Calculated properties

Crystal, Space group, Case, Method, Remark, Result, experiment
ordered Mg0.5Zn0.5O, P4/mmm, "+3% biaxial strain parallel to (001), zero out-of-plane strain", PW91, -, calculated bandgap 1.3 eV, Mg0.5Zn0.5O (alloy): band gap = 4.5 eV (film)
cubic SrTiO3, Pm-3m, at 8 GPa, PET-MAD-S 1.6 (machine-learned potential), -, softest optical mode frequency at q = 0 (negative if unstable) 115.9 1/cm, -
Hf5P5O2, C2/m, -, SevenNet-0 (machine-learned potential), doubtful: it relaxed to a cell whose proportions differ from the given one's by over 8%, softest optical mode frequency at q = 0 (negative if unstable) 51.94 1/cm, -
CdI2-type PtSe2, -, (0001) plane strained biaxially by +1.2%, PBE+D3(BJ), -, N(E) within ~0.2 eV of E_F 0.251 states/eV per atom; strain energy E_s 3.255 meV/atom; half-trace of the in-plane stress tensor (compression negative) 2.260 GPa, -
LaAlO3, P3m1, -, GGA-PBE, -, heat of formation -2.7 eV per atom, "La2Al2O6 (R-3c): formation enthalpy = -3588 kJ/mol, or -3.7185 eV/atom (298 K)"
K2TlScBr6 (potassium thallium scandium bromide), Fm-3m, under 4 GPa pressure, GGA-PBEsol, -, CBM effective mass 0.88 m_0, -
CsLuMn2O6, P-6m2, at 3 GPa, GGA-PBE, -, relative change in volume ΔV/V_0 -3.340 %, -
Sr2OI2, Cmmm, -, SevenNet-0+D3(BJ) (machine-learned potential), -, softest optical mode frequency at q = 0 (negative if unstable) 28.24 1/cm, -